Computed values

CH3CHOH* on Rh(111) at an EtCp precoverage of 1.9 nm⁻², 1.57 nm² surface supercell by rev-vdW-DF2 => d_min(C–Rh), adsorbate C to surface Rh 2.08 Å, d_min(O–Rh), adsorbate O to surface Rh 2.30 Å, maximum C-H bond length within the adsorbate 1.11 Å, d(C–C) in the adsorbate 1.51 Å, r(C–O) within the adsorbate 1.47 Å, r(O–H) within the adsorbate 0.99 Å